Computed values

Compound  Symmetry  System  Functional  Lowest zone-centre optic mode frequency (negative when imaginary) [cm-1]
monoclinic Sr6S5Te  C2/m, No. 12  in the Ba6S5Te lattice  DFT-PBEsol  51.24